Calculated properties

In8Al2As8BiSb (Pm) by HSE (remark: doubtful: it includes the strain energy of another functional's geometry) -> energy relative to the composition-weighted average of In4AlAs4Sb and In4AlAs4Bi in their R3m forms 2.339 meV atom⁻¹